Calculated properties

low-density amorphous InGaZnO4 (4.75 g/cm³), Ga atom (bonded to 4 O; 3.03 Å from the defect) at interstitial H (charge -1; as H on metal; nearest metals Ga at 1.6 Å, In at 2.3 Å, Zn at 2.7 Å, Ga at 3.0 Å and Ga at 3.0 Å)
functional: r2SCAN
remark: not checked against measurements; a learned potential made the glass; usually not the lowest form at this charge; includes a lasting rearrangement of the glass; without the cell's charged background, about 0.2 eV higher per unit of positive charge; with the core hole its sign may differ
initial-state contribution to the Ga 1s binding energy shift from the average over Ga atoms in the defect-free film: 0.18 eV
initial-state gallium 1s core-electron binding energy minus that of the same atom without the defect: -0.05 eV

HNEt2 adsorbed on amorphous SiO2 with 4.1 OH per nm², coverage 0.69 per nm², reacted: C4H12N (with H from the surface, unbound)
functional: HSE06-D3//r²SCAN+rVV10
remark: the same calculation in r2SCAN+rVV10 missed its lab check; one small patch, and a learned potential made the glass; the surface is metastable, as it has a lower form; other products may be lower
energy of reactive adsorption from the gas phase, negative for exothermic adsorption: -1.33 eV